Computed values

Within HSE06, a magnesium substitutional on aluminum complexed with a lithium substitutional on aluminum in 2H-aluminium nitride (charge 0, spin 3/2, about Cs symmetry, nucleus: N with 3 Al at 1.89 to 1.92 Å and 1 Li at 2.12 Å, 3.46 Å from the atom with the most spin, mean of 2 alike) is found to have a principal ¹⁴N hyperfine value (smallest in size) of -5.20 MHz, a principal ¹⁴N hyperfine value (middle in size) of -5.30 MHz, a principal ¹⁴N hyperfine value (largest in size) of 29.4 MHz and a core-polarization part of the isotropic ¹⁴N hyperfine coupling of -11.4 MHz. Within HSE06, Sc on Ga's site next to interstitial N in wurtzite GaN [P63mc] (charge 0, spin 1/2, about C1 symmetry, nucleus: N with 1 N at 1.34 Å, 2 Ga at 1.92 to 1.95 Å and 1 Sc at 2.16 Å, part of the defect, 1.34 Å from the atom with the most spin) is found to have a principal ¹⁴N hyperfine value (smallest in size) of -7.35 MHz, a principal ¹⁴N hyperfine value (middle in size) of -7.97 MHz, a principal ¹⁴N hyperfine value (largest in size) of 30.1 MHz and a core-polarization part of the isotropic ¹⁴N hyperfine coupling of -11.9 MHz. A vanadium substitutional on boron in boron nitride (BN) [F-43m, #216] (charge 0, spin 1, about Td symmetry, nucleus: N with 4 B at 1.54 to 1.57 Å, 3.98 Å from the atom with the most spin, mean of 12 alike) was studied in HSE06, where its principal ¹⁴N hyperfine value (smallest in size) equals 0.20 MHz, its principal ¹⁴N hyperfine value (middle in size) equals 0.23 MHz, its principal ¹⁴N hyperfine value (largest in size) equals 0.50 MHz and its core-polarization part of the isotropic ¹⁴N hyperfine coupling equals 0.00 MHz.